{"formula": "AgMnV2O7", "sg": "C2", "xc": "r2SCAN+U", "me* [m₀]": 3.10}
{"formula": "CsPaS3", "sg": "Pm-3m", "xc": "r2SCAN+rVV10", "me* [m₀]": 3.90}
{"formula": "GdTbZn2As2O2", "sg": "P4mm", "xc": "r2SCAN", "me* [m₀]": 0.37}
{"formula": "C16H16NO2Ru", "sg": "P-1", "xc": "r2SCAN+rVV10", "me* [m₀]": 26.00}